First-principles data

Crystal  Case  Functional  Remark  Result
polar o-ZrO$_2$ with 6.25% of the cations replaced by Mg and 3.12% of the O sites left vacant as compensation  film orientation (001), biaxial strain 0%, one Zr$_{30}$Mg$_2$O$_{62}$ SQS, switching path: uniform, via Pbcm, oxygen through the cation planes  DFT (PBEsol)  the same calculation in r2SCAN+rVV10 missed its lab check; the polar phase is strongly distorted; includes an atom's hop to another site; real films switch at far lower fields  E$_c$,int from the path's maximum slope, forward direction 21.2 MV/cm; backward-switching intrinsic E$_c$, from the steepest gradient of the energy–polarization path 12.6 MV/cm
diamond (carbon)  Nb$_{\mathrm{C}}$, charge -1, spin 1, about Td symmetry, nucleus: C with 4 C at 1.53 to 1.55 Å, 4.38 Å from the atom with the most spin, mean of 12 alike  HSE06 hybrid DFT  -  ¹³C isotropic hyperfine parameter a$_{iso}$ 2.10 MHz; anisotropic ¹³C HFC A$_{aniso}$ (A∥ = A$_{iso}$ + 2A_aniso) 0.22 MHz; atomic spin population (Voronoi partitioning) 0.001 electrons; atomic s spin population ρ$_s$ (PAW sphere) 0.001 electrons